[LAK on r2SCAN geometries] amorphous InGaZnO4, In atom (neighbours O at 2.10, 2.11, 2.24 and 2.42 Å; nearest metal Zn at 2.99 Å; 2.18 Å from the defect) with the most spin in its sphere at an O vacancy (charge +1; the missing O was bonded to 2 In, 1 Ga and 1 Zn; nearest metals Zn at 2.2 Å, In at 2.2 Å, In at 2.4 Å, Ga at 2.8 Å and Zn at 3.2 Å) (remark: not checked against measurements; a learned potential made the glass; it may ionize in a larger cell; the isotropic part lacks core polarization; this form is never the stable one in HSE06): isotropic ¹¹⁵In hyperfine coupling = 3212 MHz, principal ¹¹⁵In hyperfine value (smallest in size) = 3145 MHz, principal ¹¹⁵In hyperfine value (middle in size) = 3149 MHz, principal ¹¹⁵In hyperfine value (largest in size) = 3342 MHz
[r2SCAN meta-GGA] amorphous oxide with a metal composition of In:Ga:Zn = 2:1:2, In atom (neighbours O at 2.07, 2.09, 2.14, 2.25 and 2.29 Å; nearest metal Ga at 3.02 Å; 5.42 Å from the defect) at an O vacancy (charge +1; the missing O was bonded to 2 In, 1 Ga and 1 Zn; nearest metals Ga at 1.8 Å, Zn at 1.9 Å, In at 2.7 Å, In at 2.7 Å and Zn at 3.3 Å) (remark: not checked against measurements; a learned potential made the glass; this method's Ga and In couplings were 30 to 70% too small in two measured radicals; the isotropic part lacks core polarization; this form is never the stable one in HSE06): isotropic ¹¹⁵In hyperfine coupling = 38.5 MHz, principal ¹¹⁵In hyperfine value (smallest in size) = 37.8 MHz, principal ¹¹⁵In hyperfine value (middle in size) = 38.4 MHz, principal ¹¹⁵In hyperfine value (largest in size) = 39.3 MHz
[r2SCAN meta-GGA] amorphous oxide of In and Ga in the atomic ratio 2:1, In atom (neighbours O at 2.11, 2.13, 2.17, 2.22 and 2.24 Å; nearest metal Ga at 3.10 Å; 4.09 Å from the defect) at an O vacancy (charge +1; the missing O was bonded to 2 In and 2 Ga; nearest metals In at 1.8 Å, Ga at 2.0 Å, In at 2.3 Å, Ga at 2.8 Å and Ga at 3.4 Å) (remark: not checked against measurements; a learned potential made the glass; it may ionize in a larger cell; this method's Ga and In couplings were 30 to 70% too small in two measured radicals; the isotropic part lacks core polarization; this form is never the stable one in HSE06): isotropic ¹¹⁵In hyperfine coupling = 209 MHz, principal ¹¹⁵In hyperfine value (smallest in size) = 207 MHz, principal ¹¹⁵In hyperfine value (middle in size) = 207 MHz, principal ¹¹⁵In hyperfine value (largest in size) = 213 MHz
[HSE06 on r2SCAN geometries] amorphous oxide with a metal composition of In:Ga:Zn = 3:1:2, In atom (neighbours O at 2.06, 2.16, 2.19, 2.27, 2.36 and 2.60 Å; nearest metal In at 3.40 Å; 4.03 Å from the defect) at an O vacancy (charge +1; the missing O was bonded to 1 In, 1 Ga and 2 Zn; nearest metals In at 1.8 Å, Zn at 2.2 Å, Zn at 2.6 Å, Ga at 3.0 Å and Ga at 3.6 Å) (remark: not checked against measurements; a learned potential made the glass; this method's Ga and In couplings were 30 to 70% too small in two measured radicals; the isotropic part lacks core polarization; this form is never the stable one in HSE06): isotropic ¹¹⁵In hyperfine coupling = 53.7 MHz, principal ¹¹⁵In hyperfine value (smallest in size) = 53.2 MHz, principal ¹¹⁵In hyperfine value (middle in size) = 53.4 MHz, principal ¹¹⁵In hyperfine value (largest in size) = 54.5 MHz
[LAK on r2SCAN geometries] amorphous oxide of In and Ga in the atomic ratio 1:2, metal with the most spin at an O vacancy holding one H (charge 0; with one electron trapped on metals) (remark: not checked against measurements; a learned potential made the glass; the isotropic part lacks core polarization; such forms are almost never the stable ones): isotropic ¹¹⁵In hyperfine coupling (mean over 4 sites where that is In) = 6696 MHz, isotropic ¹¹⁵In hyperfine coupling (lowest of 4 sites where that is In) = 2413 MHz, isotropic ¹¹⁵In hyperfine coupling (highest of 4 sites where that is In) = 9283 MHz, scatter (1σ) of the isotropic ¹¹⁵In hyperfine coupling (over 4 sites where that is In) = 2983 MHz
[r2SCAN meta-GGA] amorphous In-Ga-Zn oxide (In:Ga:Zn = 2:3:1), In atom (neighbours O at 2.14, 2.14, 2.14, 2.22, 2.24 and 2.32 Å; nearest metal Zn at 3.17 Å; 4.65 Å from the defect) at an O vacancy (charge +1; the missing O was bonded to 1 In, 1 Ga and 1 Zn; nearest metals Ga at 1.7 Å, Zn at 2.0 Å, In at 2.1 Å, In at 3.2 Å and Zn at 3.5 Å) (remark: not checked against measurements; a learned potential made the glass; this method's Ga and In couplings were 30 to 70% too small in two measured radicals; the isotropic part lacks core polarization; this form is never the stable one in HSE06): isotropic ¹¹⁵In hyperfine coupling = 65.0 MHz, principal ¹¹⁵In hyperfine value (smallest in size) = 63.8 MHz, principal ¹¹⁵In hyperfine value (middle in size) = 63.9 MHz, principal ¹¹⁵In hyperfine value (largest in size) = 67.3 MHz
[LAK on r2SCAN geometries] amorphous oxide with a metal composition of In:Ga:Zn = 2:1:1, In atom (neighbours O at 2.12, 2.13, 2.15, 2.16 and 2.28 Å; nearest metal In at 3.08 Å; 2.23 Å from the defect) at an O vacancy (charge +1; the missing O was bonded to 2 In and 1 Ga; nearest metals In at 1.9 Å, Ga at 2.2 Å, In at 2.2 Å, Zn at 3.8 Å and In at 3.9 Å) (remark: not checked against measurements; a learned potential made the glass; the isotropic part lacks core polarization; this form is never the stable one in HSE06): isotropic ¹¹⁵In hyperfine coupling = 36.0 MHz, principal ¹¹⁵In hyperfine value (smallest in size) = 19.0 MHz, principal ¹¹⁵In hyperfine value (middle in size) = 20.0 MHz, principal ¹¹⁵In hyperfine value (largest in size) = 68.0 MHz
[HSE06 on r2SCAN geometries] amorphous oxide with a metal composition of In:Ga:Zn = 3:2:1, In atom (neighbours O at 2.10, 2.16, 2.17, 2.19 and 2.22 Å; nearest metal Zn at 2.94 Å; 4.79 Å from the defect) at an O vacancy (charge +1; the missing O was bonded to 3 In and 1 Ga; nearest metals In at 1.6 Å, Ga at 2.0 Å, In at 2.5 Å, In at 2.7 Å and Zn at 3.3 Å) (remark: not checked against measurements; a learned potential made the glass; it may ionize in a larger cell; this method's Ga and In couplings were 30 to 70% too small in two measured radicals; the isotropic part lacks core polarization; this form is never the stable one in HSE06): isotropic ¹¹⁵In hyperfine coupling = 273 MHz, principal ¹¹⁵In hyperfine value (smallest in size) = 271 MHz, principal ¹¹⁵In hyperfine value (middle in size) = 272 MHz, principal ¹¹⁵In hyperfine value (largest in size) = 274 MHz
[r2SCAN meta-GGA] amorphous oxide of In and Zn in the atomic ratio 1:2, In atom (neighbours O at 2.07, 2.08, 2.14, 2.15 and 2.17 Å; nearest metal Zn at 2.94 Å; 4.42 Å from the defect) at an O vacancy (charge +1; the missing O was bonded to 1 In and 3 Zn; nearest metals Zn at 1.9 Å, Zn at 2.5 Å, In at 2.5 Å, Zn at 2.7 Å and Zn at 3.0 Å) (remark: not checked against measurements; a learned potential made the glass; this method's Ga and In couplings were 30 to 70% too small in two measured radicals; the isotropic part lacks core polarization; this form is never the stable one in HSE06): isotropic ¹¹⁵In hyperfine coupling = -13.4 MHz, principal ¹¹⁵In hyperfine value (smallest in size) = -11.6 MHz, principal ¹¹⁵In hyperfine value (middle in size) = -14.1 MHz, principal ¹¹⁵In hyperfine value (largest in size) = -14.6 MHz
[r2SCAN meta-GGA] amorphous In-Ga oxide (In:Ga = 1:1), In atom (neighbours O at 2.04, 2.06, 2.13, 2.18 and 2.27 Å; nearest metal Ga at 3.01 Å; 5.11 Å from the defect) at an O vacancy (charge +1; the missing O was bonded to 2 In and 1 Ga; nearest metals In at 2.0 Å, Ga at 3.1 Å, In at 3.1 Å, Ga at 3.2 Å and Ga at 3.2 Å) (remark: not checked against measurements; a learned potential made the glass; this method's Ga and In couplings were 30 to 70% too small in two measured radicals; the isotropic part lacks core polarization; this form is never the stable one in HSE06): isotropic ¹¹⁵In hyperfine coupling = 137 MHz, principal ¹¹⁵In hyperfine value (smallest in size) = 134 MHz, principal ¹¹⁵In hyperfine value (middle in size) = 135 MHz, principal ¹¹⁵In hyperfine value (largest in size) = 143 MHz
[HSE06 on r2SCAN geometries] amorphous oxide of In and Zn in the atomic ratio 5:1, In atom (neighbours O at 2.05, 2.07, 2.16, 2.17 and 2.22 Å; nearest metal Zn at 2.91 Å; 4.12 Å from the defect) at interstitial H (charge 0; as H on metal; nearest metals Zn at 1.7 Å, In at 2.1 Å, In at 3.0 Å, In at 3.1 Å and In at 3.2 Å) (remark: a learned potential made the glass; the structure isn't a minimum in HSE06; this method's Ga and In couplings were 30 to 70% too small in two measured radicals; the isotropic part lacks core polarization; this form is never the stable one in HSE06): isotropic ¹¹⁵In hyperfine coupling = -37.3 MHz, principal ¹¹⁵In hyperfine value (smallest in size) = -35.4 MHz, principal ¹¹⁵In hyperfine value (middle in size) = -38.0 MHz, principal ¹¹⁵In hyperfine value (largest in size) = -38.6 MHz
[r2SCAN meta-GGA] amorphous oxide with a metal composition of In:Ga:Zn = 1:1:2, In atom (neighbours O at 2.10, 2.11, 2.12, 2.14 and 2.36 Å; nearest metal Ga at 3.22 Å; 4.22 Å from the defect) at an O vacancy holding one H (charge 0; as H on metal; the missing O was bonded to 1 In, 1 Ga and 2 Zn; nearest metals In at 2.0 Å, In at 2.0 Å, Zn at 2.1 Å, Ga at 2.6 Å and Zn at 3.3 Å) (remark: not checked against measurements; a learned potential made the glass; it may ionize in a larger cell; this method's Ga and In couplings were 30 to 70% too small in two measured radicals; the isotropic part lacks core polarization; this form is never the stable one in HSE06): isotropic ¹¹⁵In hyperfine coupling = 173 MHz, principal ¹¹⁵In hyperfine value (smallest in size) = 171 MHz, principal ¹¹⁵In hyperfine value (middle in size) = 172 MHz, principal ¹¹⁵In hyperfine value (largest in size) = 177 MHz